When an ordered alloy formed by replacing 1 out of every 8 As atoms with Sb in gallium monoarsenide in F-43m (charge-neutral Ga₈As₇Sb cell with F-43m symmetry) is calculated with DFT-PBEsol, the mean lattice parameter ⟨a⟩ (host-cell basis) is 5.721 Å.